cubic NbGa7Sb8 (space group No. 216) was studied in DFT (r2SCAN), where its heat of formation equals -0.1 eV/atom.
Within DFT (r2SCAN), pyrochlore Gd2Hf2O7 is found to have a heat of formation of -3.8 eV/atom.